* Ru6IrAg in P4/mmm, Ru_Ag^×, 32-atom host supercell: r2SCAN meta-GGA density of states within about 0.4 eV of the Fermi energy 1.085 states/eV per atom
* MnCo5Al4 in P4/mmm: vdW-DF2 density of states within about 0.4 eV of the Fermi energy 0.547 states/eV per atom, spin polarisation near the Fermi level 39.90 %, maximum atom-resolved spin moment 2.800 μB
* Ta2W2SSe7 in Pm, In_W (next to 2 S and 4 Se), 1 of 8 replaced: rVV10 density of states within about 0.4 eV of the Fermi energy 0.464 states/eV per atom
* GeTiTe3, two-dimensional crystal: DFT-LDA density of states within about 0.4 eV of the Fermi energy 0.712 states/eV per atom, spin polarisation near the Fermi level 25.75 %, maximum atom-resolved spin moment 0.333 μB
* TaB in Cmcm, Nb_Ta, 12.5% Nb-doped: OFR2 density of states within about 0.4 eV of the Fermi energy 0.212 states/eV per atom
* YMn2Ge2 in I4/mmm, Y_i^×, 25-atom host supercell: rSCAN density of states within about 0.4 eV of the Fermi energy 0.522 states/eV per atom, spin polarisation near the Fermi level -33.53 %, net spin magnetic moment per cell 33.11 μB, maximum atom-resolved spin moment 3.611 μB
* WAl5 in P-1, W_Al^× (next to 9 Al and 3 W), 36-atom host supercell: v2-sregTM density of states within about 0.4 eV of the Fermi energy 0.278 states/eV per atom
* TiIr2Al8 in Immm: HSE06 hybrid DFT density of states within about 0.4 eV of the Fermi energy 0.229 states/eV per atom
* SrInB2O6 in R-3, Al substituting for B, 1 in 8: v2-sregTM density of states within about 0.4 eV of the Fermi energy 0.472 states/eV per atom
* PdAgF4 in C2/c: r2SCAN meta-GGA density of states within about 0.4 eV of the Fermi energy 0.501 states/eV per atom
* V2AuS4 in Imm2, neutral Au-on-S antisite (3-fold site), 35-atom cell: DFT-LDA density of states within about 0.4 eV of the Fermi energy 0.543 states/eV per atom
* Ir3PtCu4 in C2/m, Ag substituting for Ir (next to 8 Cu, 2 Ir and 2 Pt), 16.7% Ag: DFT (PBEsol) density of states within about 0.4 eV of the Fermi energy 0.904 states/eV per atom
* Ba4Au3Al in Pmm2, V_Ba^× (site 3 of 4), 32-atom host supercell: DFT (PBEsol) density of states within about 0.4 eV of the Fermi energy 0.748 states/eV per atom
* La2InGe in Amm2: r2SCAN meta-GGA density of states within about 0.4 eV of the Fermi energy 0.804 states/eV per atom
* MoAl12 in Im-3: r2SCAN meta-GGA density of states within about 0.4 eV of the Fermi energy 0.314 states/eV per atom
* YWC2 in Pnma, S_C (next to 2 W), 1 of 16 replaced: HSE06 hybrid DFT density of states within about 0.4 eV of the Fermi energy 0.247 states/eV per atom
* RhPdZnGa in P4mm, Pd_Zn^×, 32-atom host supercell: r²SCAN+D3(BJ)-ATM density of states within about 0.4 eV of the Fermi energy 0.290 states/eV per atom
* Ba2In3Ga4Sn in P-4m2, In_Ga^× (site 3 of 3), 30-atom host supercell: r²SCAN+D3(BJ)-ATM+SOC density of states within about 0.4 eV of the Fermi energy 0.311 states/eV per atom
* ScTaRuIr in F-43m, Ru_Sc^×, 32-atom host supercell: DFT-LDA density of states within about 0.4 eV of the Fermi energy 0.717 states/eV per atom
* B8 AlP: r2SCAN meta-GGA density of states within about 0.4 eV of the Fermi energy 0.147 states/eV per atom
* Y3PtAl3Si2 in P-62m: TM density of states within about 0.4 eV of the Fermi energy 0.377 states/eV per atom
* Nb3ReSe8, Bi_Nb (site 3 of 3) in a sheet, 1 of 9 replaced: HSE06 hybrid DFT density of states within about 0.4 eV of the Fermi energy 0.095 states/eV per atom, spin polarisation near the Fermi level -32.37 %, net spin magnetic moment per cell 2 μB, maximum atom-resolved spin moment 0.537 μB
* Nb3Au in Pm-3n: r2SCAN meta-GGA density of states within about 0.4 eV of the Fermi energy 1.140 states/eV per atom
* In3B2P2As3 in Cm, Si_P (3-fold site), 1 of 6 replaced: r²SCAN+SOC density of states within about 0.4 eV of the Fermi energy 0.120 states/eV per atom